Computed values

* WMoN (R3m), at 4.5 GPa: PBE density of states within about 0.2 eV of the Fermi energy 0.543 states/eV per atom, average vF 4.053 10⁵ m/s
* monoclinic Ti₂SiGe (#12), -1.2% biaxial strain in the (010) plane: RPBE density of states within about 0.2 eV of the Fermi energy 0.500 states/eV per atom
* cubic manganese gallium nitride (#221), +1.5% biaxial strain in the (001) plane: PBE density of states within about 0.2 eV of the Fermi energy 0.761 states/eV per atom, spin polarisation of the electronic states near the Fermi level -28.28 %, highest spin moment of any atom 1.096 Bohr magnetons, total energy per atom referenced to zero strain 7.306 meV/atom, avg. in-plane stress (+ = tension) 6.876 GPa [measured: unstrained Mn3GaN (cubic, Pm-3m): ordered moment 2.34 μB (for Mn, 4.2 K)]
* MnFeGe4 (I422), -1% biaxial strain in the (100) plane: PBEsol density of states within about 0.2 eV of the Fermi energy 0.521 states/eV per atom, spin polarisation of the electronic states near the Fermi level -19.33 %, highest spin moment of any atom 1.321 Bohr magnetons, total energy per atom referenced to zero strain 3.098 meV/atom, avg. in-plane stress (+ = tension) -3.599 GPa
* orthorhombic Ta₃CN₂ (#38), -1.5% biaxial strain in the (001) plane, other dimensions held: PBE density of states within about 0.2 eV of the Fermi energy 0.216 states/eV per atom, total energy per atom referenced to zero strain 12.66 meV/atom, avg. in-plane stress (+ = tension) -11.69 GPa
* orthorhombic TiMnB (#69): r2SCAN density of states within about 0.2 eV of the Fermi energy 0.685 states/eV per atom
* TaSnS₃Se, 2D form, +1% biaxial strain in its plane: rSCAN density of states within about 0.2 eV of the Fermi energy 0.354 states/eV per atom
* BAlNSb (R3m), at 4 GPa: LAK density of states within about 0.2 eV of the Fermi energy 0.179 states/eV per atom
* Te (Pm-3m), -1% uniaxial strain along [110]: rSCAN density of states within about 0.2 eV of the Fermi energy 0.559 states/eV per atom, average vF 15.68 10⁵ m/s, total energy per atom referenced to zero strain 0.255 meV/atom, uniaxial normal stress (compression negative) -0.199 GPa
* trigonal VNbCN (#156), -3% biaxial strain in the (0001) plane: PBEsol density of states within about 0.2 eV of the Fermi energy 0.433 states/eV per atom, average vF 3.850 10⁵ m/s, total energy per atom referenced to zero strain 40.12 meV/atom, avg. in-plane stress (+ = tension) -23.04 GPa
* hcp rhodium metal, +0.5% uniaxial strain along [0001]: PBE density of states within about 0.2 eV of the Fermi energy 1.750 states/eV per atom, total energy per atom referenced to zero strain 0.396 meV/atom, uniaxial normal stress (compression negative) 1.456 GPa
* monoclinic Pt₄GeSi₃ (#6), -0.8% uniaxial strain along [010]: PBEsol density of states within about 0.2 eV of the Fermi energy 0.246 states/eV per atom
* W6RhPt (P4/mmm), -2% biaxial strain in the (001) plane: PBEsol density of states within about 0.2 eV of the Fermi energy 0.864 states/eV per atom, total energy per atom referenced to zero strain 12.71 meV/atom, avg. in-plane stress (+ = tension) -6.834 GPa
* trigonal NbWS₂Se₂ (#156), -1.6% biaxial strain in the (0001) plane: LDA density of states within about 0.2 eV of the Fermi energy 0.455 states/eV per atom, total energy per atom referenced to zero strain 8.211 meV/atom, avg. in-plane stress (+ = tension) -4.207 GPa
* tetragonal ZrCuInBi (#129), -2% biaxial strain in the (001) plane: PBE density of states within about 0.2 eV of the Fermi energy 0.384 states/eV per atom, total energy per atom referenced to zero strain 9.084 meV/atom
* 1T-iridium ditelluride, +1.5% biaxial strain in the (11-20) plane: PBE density of states within about 0.2 eV of the Fermi energy 0.581 states/eV per atom, average vF 5.483 10⁵ m/s